Q: What does revPBE give for a 2D sheet of In6Te2SSe3 (remark: doubtful: it includes the strain energy of another functional's geometry)?
A: The enthalpy of mixing from the two-dimensional end members In2TeSe and In2SSe of the same structure type is -7.534 meV/atom.